* P63/mmc WS2(0001) on Pmn21 Cu2MgSiSe4(010): r2SCAN+rVV10 with HSE06 band edges valence offset (film less substrate) 0.322 eV, conduction offset (film less substrate) -0.291 eV
* hexagonal WSe2(0001)/tetragonal SrS2(112): r2SCAN+rVV10 with HSE06 band edges valence offset (film less substrate) -0.541 eV, conduction offset (film less substrate) -1.50 eV
* WTeS/SnSe van der Waals heterostructure: r2SCAN+rVV10 binding energy 20.5 meV/Å², spacing 3.27 Å, interface dipole 0.148 eV
* B3 AlSb(110)/tetragonal AgAlSe2(101): r2SCAN+rVV10 with HSE06 band edges valence offset (film less substrate) 0.829 eV, conduction offset (film less substrate) 0.0710 eV